W$_{4}$SSe$_{7}$ (No. 156), +2% (0001) biaxial strain
functional: PET-OMAD-S+D3(BJ) (machine-learned potential)
atomic volume: 19.1 Å³ per atom

SnZnO$_{2}$ (No. 156)
functional: GGA-PBE
remark: doubtful: the gap is so narrow that the bands may be crossed or inverted
theoretical bandgap: 0.14 eV